DFT results

r2SCAN meta-GGA run on a-Ga-Zn-O (cation ratio Ga:Zn = 5:1), Ga atom (bonded to 4 O; 3.79 Å from the defect) at interstitial H (charge -1; as H on metal; nearest metals Ga at 1.5 Å, Ga at 2.4 Å, Ga at 2.6 Å, Ga at 3.0 Å and Ga at 3.1 Å) (remark: not checked against measurements; a learned potential made the glass; usually not the lowest form at this charge; without the cell's charged background, about 0.2 eV higher per unit of positive charge; with the core hole its sign may differ) finished: initial-state Ga 1s core-level shift (CLS) from the mean Ga binding energy in the defect-free film = 0.19 eV, initial-state contribution to the Ga 1s binding energy shift, referenced to the same atom with no defect present = -0.17 eV
r2SCAN meta-GGA run on a-In-Ga-O (cation ratio In:Ga = 1:1), Ga atom (with a share of the trapped electrons; neighbours O at 1.89, 1.90 and 1.94 Å; nearest metal In at 2.66 Å; 1.97 Å from the defect) at an O vacancy holding one H (charge -1; as H on metal; the missing O was bonded to 1 In and 2 Ga; nearest metals Ga at 2.0 Å, Ga at 2.2 Å, In at 2.3 Å, In at 2.8 Å and In at 3.5 Å) (remark: not checked against measurements; a learned potential made the glass; metals trap two of the electrons, and in HSE06 such forms are almost never as stable as charge +1; includes a lasting rearrangement of the glass; without the cell's charged background, about 0.2 eV higher per unit of positive charge; with the core hole its sign may differ) finished: initial-state Ga 1s core-level shift (CLS) from the mean Ga binding energy in the defect-free film = 0.00 eV, initial-state contribution to the Ga 1s binding energy shift, referenced to the same atom with no defect present = 0.15 eV
r2SCAN meta-GGA run on a-In-Ga-O (cation ratio In:Ga = 1:2), Ga atom (bonded to 4 O; 3.03 Å from the defect) at an O vacancy (charge 0; the missing O was bonded to 2 In and 1 Ga; nearest metals In at 1.6 Å, Ga at 1.8 Å, In at 2.7 Å, Ga at 3.0 Å and Ga at 3.3 Å) (remark: not checked against measurements; a learned potential made the glass; with the core hole its sign may differ) finished: initial-state Ga 1s core-level shift (CLS) from the mean Ga binding energy in the defect-free film = -0.06 eV, initial-state contribution to the Ga 1s binding energy shift, referenced to the same atom with no defect present = 0.09 eV
r2SCAN meta-GGA run on In-Ga-Zn oxide (amorphous, 1:4:1 metal atomic ratio), Ga atom (bonded to 4 O; 3.73 Å from the defect) at an O vacancy (charge +2; the missing O was bonded to 2 Ga and 1 Zn; nearest metals Ga at 2.0 Å, Ga at 2.3 Å, Ga at 2.6 Å, Zn at 2.7 Å and In at 3.4 Å) (remark: not checked against measurements; a learned potential made the glass; includes a lasting rearrangement of the glass; without the cell's charged background, about 0.2 eV higher per unit of positive charge; with the core hole its sign may differ) finished: initial-state Ga 1s core-level shift (CLS) from the mean Ga binding energy in the defect-free film = 0.10 eV, initial-state contribution to the Ga 1s binding energy shift, referenced to the same atom with no defect present = 0.21 eV